Computed values

r2SCAN run on PaC2 [I4/mmm] finished: Pa 6d projected DOS at the Fermi level (states/eV per Pa atom) = 0.38, Pa 5f projected DOS at the Fermi level (states/eV per Pa atom) = 1.39, C 2p projected DOS at the Fermi level (states/eV per C atom) = 0.29
r2SCAN run on GaY6As2Se3 [C2/m] finished: Y 4d projected DOS at the Fermi level (states/eV per Y atom) = 0.40, Ga 4s projected DOS at the Fermi level (states/eV per Ga atom) = 0.002, Ga 4p projected DOS at the Fermi level (states/eV per Ga atom) = 0.36, As 4s projected DOS at the Fermi level (states/eV per As atom) = 0.002, As 4p projected DOS at the Fermi level (states/eV per As atom) = 0.058, Se 4p projected DOS at the Fermi level (states/eV per Se atom) = 0.051
r2SCAN run on Ca2Mg3Pd4 [Cmce] finished: Ca 3d projected DOS at the Fermi level (states/eV per Ca atom) = 0.30, Pd 4d projected DOS at the Fermi level (states/eV per Pd atom) = 0.10
r2SCAN run on Ru3Hf3Ge2Si [P-62m] finished: Hf 5d projected DOS at the Fermi level (states/eV per Hf atom) = 0.41, Ru 4d projected DOS at the Fermi level (states/eV per Ru atom) = 0.48, Ge 4s projected DOS at the Fermi level (states/eV per Ge atom) = 0.009, Ge 4p projected DOS at the Fermi level (states/eV per Ge atom) = 0.16, Si 3p projected DOS at the Fermi level (states/eV per Si atom) = 0.20
r2SCAN run on Ir3Ru3V2 [Pm] finished: V 3d projected DOS at the Fermi level (states/eV per V atom) = 1.35, Ru 4d projected DOS at the Fermi level (states/eV per Ru atom) = 0.76, Ir 5d projected DOS at the Fermi level (states/eV per Ir atom) = 0.42
r2SCAN run on MnNi4Zn7 [P-1] finished: Mn 3d projected DOS at the Fermi level (states/eV per Mn atom) = 0.60, Ni 3d projected DOS at the Fermi level (states/eV per Ni atom) = 0.62, Zn 3d projected DOS at the Fermi level (states/eV per Zn atom) = 0.012
r2SCAN run on Ga9Co3Gd2 [Cmcm] finished: Gd 5d projected DOS at the Fermi level (states/eV per Gd atom) = 0.47, Gd 4f projected DOS at the Fermi level (states/eV per Gd atom) = 0.026, Co 3d projected DOS at the Fermi level (states/eV per Co atom) = 0.71, Ga 4s projected DOS at the Fermi level (states/eV per Ga atom) = 0.022, Ga 4p projected DOS at the Fermi level (states/eV per Ga atom) = 0.16
r2SCAN run on TaRuSr2O6 [C2/m] finished: Sr 4d projected DOS at the Fermi level (states/eV per Sr atom) = 0.022, Ru 4d projected DOS at the Fermi level (states/eV per Ru atom) = 1.90, Ta 5d projected DOS at the Fermi level (states/eV per Ta atom) = 0.053, O 2p projected DOS at the Fermi level (states/eV per O atom) = 0.11